Within DFT-r2SCAN, the (001) surface of SrAgGe2 [Pnma] is found to have a work function Φ of 3.54 eV.
Within DFT-HSE06, Ba3NiO4 [R3c] is found to have a calculated lowest direct bandgap of 3.65 eV and a calculated E_gap with SO coupling of 3.55 eV.
In2 N1 Zr6 [Fm-3m, cubic] was studied in DFT-r2SCAN (remark: the magnetic order is undecided), where its maximum local moment m_max equals 0.06 Bohr magnetons, its magnetisation μ0M equals 0.06 T, its Fermi-level spin polarization magnitude equals 68 % and its magnetic energy difference ΔE = E_other − EFM (lowest-energy other order) equals 3 meV per magnetic atom.
Within DFT-r2SCAN, BiScO3 (bismuth scandate) [R3c, rhombohedral] is found to have a shear modulus G of 42 GPa and a Young's modulus E of 109 GPa.
Br7 Nb3 Se5 [P21/m, monoclinic] was studied in r²SCAN+rVV10, where its K0 equals 20 GPa.
Within AMSET without the carriers' screening of phonons (r²SCAN's bands fitted to HSE06's, with spin-orbit coupling), AgIn5S8 [F-43m] is found to have a p-type carrier mobility at 900 K computed with AMSET of 1 cm²/Vs, a peak thermoelectric power factor (PF) for holes calculated with AMSET at 900 K of 9.7 μW/(cm K²), a thermoelectric power from AMSET for 10¹⁹ holes/cm³ at 900 K of 577 μV K⁻¹, a figure of merit zT at 900 K and optimal hole doping, using an assumed value of κl of 0.73, a μh (AMSET, 900 K, second-best axis) of 1 cm²/Vs and a 1/τ_POP (holes, pure crystal, 900 K) of 535.0 per ps.
Within r²SCAN+rVV10, Al1 Ga1 Te2 [P-6m2, hexagonal] is found to have a total magnetic moment per atom of 0.00 Bohr magnetons per atom.
Within DFT-r2SCAN, Fe2 Gd1 Ge2 [I4/mmm, tetragonal] is found to have a volume of 16.9 Å³ per atom.
Within DFT-r2SCAN, a (11-26)-oriented surface of S6 Ti3 V1 [R-3, rhombohedral] is found to have a work function Φ of 4.60 eV.
Within r²SCAN+rVV10, As4S4 [C2/c] is found to have a total magnetic moment per atom of 0.00 Bohr magnetons per atom.
Within r²SCAN+D4, alpha-mercurous molybdate is found to have a formation energy of -1.40 eV per atom.
Within DFT-r2SCAN, a (01-11)-oriented surface of Ag1 Ga2 Sc3 [P-3m1, trigonal] is found to have a surface energy γ of 1.37 J m-2.
Cs1 N2 P1 [Cmce, orthorhombic] was studied in DFT-r2SCAN, where its K0 equals 31 GPa.
Ag4 S1 Se5 [Pmmn, orthorhombic] was studied in DFT-r2SCAN, where its volume equals 23.8 Å³ per atom.
Rb4P2Se9 [C2/c] was studied in r²SCAN+rVV10, where its maximum directional lattice thermal conductivity at 300 K from the Boltzmann transport equation with r2SCAN equals 0.40 W m-1 K-1.
Within DFT-r2SCAN, Ca1 Gd4 O7 [C2/m, monoclinic] is found to have a calculated density of 7.23 g/cm³, an energy relative to competing phases of 41 meV atom⁻¹ and a cohesive energy of 6.77 eV per atom.
A (114)-oriented surface of Ge4 Pd4 Pr3 [Immm, orthorhombic] was studied in DFT-r2SCAN, where its work function Φ equals 3.78 eV.
Ba2 Hf1 O4 [I4/mmm, tetragonal] was studied in r²SCAN+rVV10, where its volume equals 16.5 Å³ per atom.
spinel manganese gallate was studied in harmonic phonons in HSE06 (as a correction to r²SCAN's, with PBEsol+U's Born charges), where its rms vibrational amplitude of gallium along a single axis at 298 K with the HSE06 hybrid functional equals 0.064 Å and its HSE06 Ga-projected mean phonon frequency equals 235 cm-1.
Al6 Ge4 La2 Pt1 [R-3m, rhombohedral] was studied in DFT-r2SCAN, where its photon-energy span of the hyperbolic band equals 0.10 eV, its CIELAB chroma equals 5, its CIELAB lightness equals 74, its redness (a*) equals 5, its CIELAB yellow-blue coordinate b* equals 2 and its lowest plasma energy ħω_p over all polarisations equals 2.10 eV.
Within BSE on r²SCAN, Ge2 O7 Sr3 [I4/mmm, tetragonal] is found to have an oxygen K-edge XANES linear dichroic signal of 1.21 Mb and an energy of the first O K-edge peak below the conduction band minimum (BSE) of -2.0 eV.
Ga2 Ru1 [Fddd, orthorhombic] (temperature: 110) was studied in DFT-r2SCAN, where its κph ∥ c (110 K, BTE, r2SCAN) equals 30.38 W m-1 K-1.
A (112)-oriented surface of keutschite (AgCu2AsS4) was studied in DFT-r2SCAN (remark: may be polar), where its surface energy γ equals 0.38 J m-2.
grossite (calcium dialuminate) was studied in Boltzmann equation in r²SCAN, where its wave-like tunneling fraction of the lattice thermal conductivity at 300 K from the Boltzmann transport equation with r2SCAN equals 6.95 %, its max-to-min anisotropy ratio of the phonon thermal conductivity at 300 K from r²SCAN BTE calculations equals 1.53, its smallest eigenvalue of the κL tensor at 300 K (r2SCAN-BTE) equals 7.99 W m-1 K-1, its ⟨Γ/ω⟩ (phonon BTE, r2SCAN, 300 K) equals 1.18 % and its mean phonon thermal conductivity at 300 K calculated with the r2SCAN functional equals 9.69 W m-1 K-1.